Simulation summary

1. LiCdNbO<sub>4</sub> [Cmcm]: r2SCAN Bader volume averaged over Li sites 3.3 Å^3, Bader volume averaged over Cd sites 14.1 Å^3, Bader volume averaged over Nb sites 11.6 Å^3, Bader volume averaged over O sites 15.8 Å^3
2. Y<sub>6</sub>Si<sub>2</sub>TeS<sub>3</sub> [C2/m]: r2SCAN Bader volume averaged over Y sites 16.0 Å^3, Bader volume averaged over Si sites 33.7 Å^3, Bader volume averaged over Te sites 37.2 Å^3, Bader volume averaged over S sites 29.3 Å^3
3. Ba<sub>6</sub>RhPd<sub>3</sub> [P2<sub>1</sub>/c]: r2SCAN Bader volume averaged over Ba sites 33.6 Å^3, Bader volume averaged over Rh sites 38.6 Å^3, Bader volume averaged over Pd sites 43.0 Å^3
4. TaSe2S [Cmcm]: r²SCAN+rVV10 Bader volume averaged over Ta sites 12.3 Å^3, Bader volume averaged over Se sites 23.9 Å^3, Bader volume averaged over S sites 23.1 Å^3
5. Bi [Pnma]: r²SCAN+rVV10 Bader volume averaged over Bi sites 34.7 Å^3
6. SrPt3Ge2 [P63/mmc]: r2SCAN Bader volume averaged over Sr sites 18.8 Å^3, Bader volume averaged over Pt sites 21.3 Å^3, Bader volume averaged over Ge sites 16.7 Å^3
7. ScZrMo4 [F-43m]: r2SCAN Bader volume averaged over Sc sites 11.1 Å^3, Bader volume averaged over Zr sites 15.5 Å^3, Bader volume averaged over Mo sites 20.6 Å^3
8. SrRu2Sn2B [P4/mmm]: r2SCAN Bader volume averaged over Sr sites 18.6 Å^3, Bader volume averaged over Ru sites 18.4 Å^3, Bader volume averaged over Sn sites 24.4 Å^3, Bader volume averaged over B sites 10.3 Å^3